Computed values

triclinic Cu10In5B5Se19Br (P1) by r2SCAN+rVV10 => theoretical widest gap near the Fermi level 0.886 eV, theoretical gap between filled and empty levels 0.000 eV
trigonal HfSnS2Te2 (P-3m1), S-site Se (Se_S), 1 in 8 by OFR2 => density of states within about 0.4 eV of the Fermi level 0.192 states/eV per atom